According to DFT-r2SCAN, Ba3SiS4O (R3m) (remark: without LO-TO splitting) has a highest optical phonon frequency at Γ of 886 cm⁻¹.
At the rev-vdW-DF2 level, Y3Zn2In (P4/mmm) shows an electronic density of states near the Fermi level (within about 0.2 eV) of 0.893 states/eV per atom.
According to DFT-r2SCAN, AlInCu2O4 (P2/m) has a formation energy from the elements of -1.78 eV atom⁻¹.
At the DFT-r2SCAN level, SnPb2CaTe4 (P2/m) (+2.4% strain applied along the [001] axis) (remark: without LO-TO splitting) shows a highest optical phonon frequency at Γ of 167 cm⁻¹.
At the MACE-MPA-0 (machine-learned potential) level, CuPtW (P4/nmm) ((110) in-plane biaxial strain of -1%) shows a volume of 14.6 Å^3/atom.
According to N12, PdCoP (P4/nmm) has a lowest q = 0 optical phonon frequency ν_opt (minus sign if imaginary) of 106.1 cm⁻¹.
According to DFT (LDA), Al3PAs2 (I-4m2) ((110) in-plane biaxial strain of +1.6%) has an energy difference ΔE with respect to the unstrained lattice of 3.897 meV per atom and a direction-averaged in-plane stress σip (positive for tension) of 1.790 GPa.
At the PET-OMAD-S (machine-learned potential) level, InIr2Hf (I4/mmm) shows a lowest q = 0 optical phonon frequency ν_opt (minus sign if imaginary) of 118.5 cm⁻¹.
At the DFT-PBEsol level, Al2BAs3 (I-4m2) (at 2 GPa) shows a volume of 19.2 Å^3/atom.
According to DFT-r2SCAN, ordered SnS1.75Se0.25 (R3m) has a lattice constant a of 7.451 Å, a lattice constant c of 18.06 Å, a volumetric mass density of 4.465 g/cm3, an average nearest-neighbor distance of 2.588 Å, a min. Se–1NN distance of 2.691 Å and a longest Se–X distance (X = first-shell neighbor) of 2.691 Å.
At the rSCAN level, Ag5Cd (P4/mmm) shows an electronic density of states near the Fermi level (within about 0.2 eV) of 0.266 states/eV per atom.
According to PBEsol+D3(BJ), Al2GaP2As (I-4m2) ((001) in-plane biaxial strain of +3%) has a calculated electronic band gap of 1.06 eV.